Q: What does DD-PBE0 on HSE06 geometries give for a gold substitutional on gallium (AuGa) in gallium nitride (charge +1, spin 3/2, about C3v symmetry, nucleus: Ga with 4 N at 1.93 to 1.95 Å, 3.24 Å from the atom with the most spin, mean of 6 alike)?
A: The e²qQ/h for ⁶⁹Ga is 10.1 MHz and the integrated spin magnetization in the atom's Voronoi volume is 0.003 electrons.